Calculated properties

cubic SiC (3C, F-43m) with 3.12% of the carbon atoms replaced by gallium (1.5×10²¹ cm⁻³), non-SOC calculation, ordered array of neutral impurities, host at its undoped r2SCAN lattice constants by HSE06 on r²SCAN geometries (remark: not checked against measurements; the valence band edge is ill-defined) → computed mean energy of the lowest majority-spin impurity band in the gap (above the valence band edge) 0.43 eV, computed bottom of the lowest majority-spin impurity band in the gap (above the valence band edge) 0.38 eV, computed top of the lowest majority-spin impurity band in the gap (above the valence band edge) 1.08 eV, occupancy of the lowest majority-spin impurity band in the band gap 100 %, share on Ga of the lowest majority-spin impurity band in the gap 32 %, share on Ga's neighbors of the lowest majority-spin impurity band in the gap 27 %